DFT results

With rVV10, we obtain for Nb2SiC (P63/mmc) a N(E) within ~0.2 eV of E$_F$ of 0.366 states/eV per atom.
Calculations on stannite Cu2MnSnSe4 (I-42m) (+2% biaxial strain in the (001) plane) with N12 yield a N(E) within ~0.2 eV of E$_F$ of 0.249 states/eV per atom, a degree of spin polarisation around E$_F$ of 22.37 %, a maximum spin magnetic moment on a single atom of 3.909 μ_B, an E(ε) − E(0) of 3.406 meV atom⁻¹ and an average in-plane stress (tensile positive) of 1.272 GPa.